Calculated properties

Q: What does r²SCAN+D4 give for a (0001) slab of AgSb2Te4 (space group R-3m)?
A: The surface energy is 0.15 J/m².

Q: What does r²SCAN+U+rVV10 give for MnCa2F6 (space group P4_2/mnm)?
A: The bulk modulus is 69 GPa.

Task: estimate the r²SCAN result for Gd4N2Se3 (space group C2/m).
Answer: density 6.99 g/cm³, energy above competing phases -30 meV/atom and cohesive energy 5.74 eV/atom

Task: estimate the PBEsol result for Ga5Ni2Y (space group Immm).
Answer: volume 15.7 Å³ per atom

Task: estimate the r²SCAN result for Gd2Ge2O7 (space group P1).
Answer: calculated band gap 4.07 eV

Q: What does r²SCAN+D4 give for AlB15Se16 (space group Cm)?
A: The magnetic moment is 0.00 μB per atom.

Task: estimate the r²SCAN result for the (102) surface of HgIn2GeN4 (space group I-42m).
Answer: surface energy 1.44 J/m²

Task: estimate the r²SCAN result for a (201) slab of GaIrV6 (space group Pm-3).
Answer: work function 4.44 eV

Q: What does r²SCAN+rVV10 give for a (102) slab of Ga3Sc5 (space group I4/mcm)?
A: The surface energy is 1.50 J/m².

Q: What does r²SCAN give for Bi(N3)3 (space group P-1)?
A: The density is 3.93 g/cm³, the energy above competing phases is 601 meV/atom and the cohesive energy is 3.95 eV/atom.

Q: What does r²SCAN+rVV10 give for YIn2Te4 (space group R-3m)?
A: The formation energy is -0.79 eV per atom.

Task: estimate the r²SCAN result for Mo2Ti (space group I4/mmm).
Answer: magnetic moment 0.00 μB per atom

Q: What does r²SCAN give for Nd4N2S3 (space group C2/m)?
A: The density is 5.41 g/cm³ and the energy above competing phases is -32 meV/atom.

Q: What does r²SCAN+U (on a learned potential's structures, which DFT didn't relax again where its forces were small, with any size correction from that potential's own relaxations) give for NiAs2O4 (space group P4_2/mbc) (ion: O, by: vacancy, directions: 3) (remark: here with no correction for the supercell's size)?
A: The migration barrier for O by vacancies in all three directions is 1.47 eV.

Task: estimate the r²SCAN result for Sc2MgN (space group P63/mmc).
Answer: density 2.99 g/cm³, energy above competing phases 48 meV/atom, cohesive energy 4.71 eV/atom and states at Fermi level 0.51 per eV per atom

Task: estimate the r²SCAN+U result for FeBiDy2O7 (space group Imma).
Answer: formation energy -2.56 eV per atom

Q: What does r²SCAN give for Al2CoHf3C (space group Fd-3m)?
A: The formation energy is -0.69 eV per atom.

Task: estimate the r²SCAN result for Pt16WY15P16 (space group Fmm2).
Answer: volume 18.7 Å³ per atom

Task: estimate the HSEsol result for Cs2PdI6 (space group I4/mmm).
Answer: volume 40.4 Å³ per atom

Task: estimate the r²SCAN+rVV10 result for Co2BiO6 (space group P-31m).
Answer: magnetic moment 0.14 μB per atom

Task: estimate the PBE0 result for Mg8MnSc15O32 (space group C2/m).
Answer: formation energy -3.36 eV per atom

Task: estimate the RPBE result for the (11-20) surface of Mn3Co3Ga2 (space group R3m) (slab: large).
Answer: adsorption energy of H by RPBE -0.71 eV, adsorption energy of Cl by RPBE -1.58 eV and adsorption energy of H less that of Cl by RPBE 0.87 eV

Task: estimate the r²SCAN result for a (100) slab of gamma-yttrium disilicate (space group P2_1/c) (remark: perhaps lowered by a distortion).
Answer: surface energy 1.23 J/m²

Q: What does r²SCAN give for a (001) slab of Au2Pd3Mg3 (space group Pmmm)?
A: The surface energy is 1.21 J/m².